Fe4AlSi3 in P4/mmm, Sn replacing Al, 1 in 4; GGA-PBEsol; mean density of states in a window of roughly ±0.4 eV centred on EF 0.408 states/eV per atom
In3Sn in Pm-3m, neutral C interstitial defect, 32-atom cell; HSE (remark: doubtful); mean density of states in a window of roughly ±0.4 eV centred on EF 0.424 states/eV per atom
TiV2Ir in P42/mmc, neutral V-on-Ir antisite, 32-atom cell; HSE12s; mean density of states in a window of roughly ±0.4 eV centred on EF 0.652 states/eV per atom
NbB in I41/amd; r2SCAN+D3(BJ); mean density of states in a window of roughly ±0.4 eV centred on EF 0.257 states/eV per atom